{"compound": "LiGaS2", "space_group": "Pna21", "method": "B3LYP", "E_form [eV/atom]": -1.2}
{"compound": "tetragonal SrC2", "space_group": "I4/mmm", "method": "r2SCAN", "lattice constant a [Å]": 4.102, "experiment": "a = 4.1, c = 6.68 Å (C11, CaC2 type)"}